Simulation summary

| Crystal | Space group | Case | Functional | Remark | Energy of formation [eV] |
|---|---|---|---|---|---|
| Sr₃NbAl₂O₉ | P3̄m1, trigonal | neutral Sr vacancy defect (site 2 of 2), 45-atom cell, from the pure elements | r²SCAN-L | doubtful: it includes the strain energy of another functional's geometry | 8.8 |
| La2Pt3Zn2 | P21/m | neutral La interstitial, 28-atom cell, from the pure elements | HSE06 | doubtful: it includes the strain energy of another functional's geometry | 3.7 |